Computed values

compound  symmetry  system  method  remark  equilibrium activation energy for diffusion by the Sc vacancy mechanism, relative to its most stable site (Sc-rich limit) [eV]  equilibrium activation energy for diffusion by the Al vacancy mechanism, relative to its most stable site (Sc-rich limit) [eV]  equilibrium activation energy for diffusion by the Sc vacancy mechanism, relative to its most stable site (Al-rich limit) [eV]  equilibrium activation energy for diffusion by the Al vacancy mechanism, relative to its most stable site (Al-rich limit) [eV]
ScAl  Pm3̄m  V impurity, rich limits set by the pure elements or spontaneous vacancies, ignoring other compounds  optB86b-vdW on r2SCAN geometries  the same calculation in r2SCAN missed its lab check; this route is in doubt  4.12  3.19  1.52  4.40